Computed values

Compound & Symmetry & Method & Formation energy from the elements [eV atom⁻¹] \\
\hline
samarium bismuth telluride Sm₃Bi₂Te₃ & P6₃/mcm & PBE & -1.03 \\
Ba₂AuO₂Br & R-3m & r²SCAN+rVV10 & -2.21 \\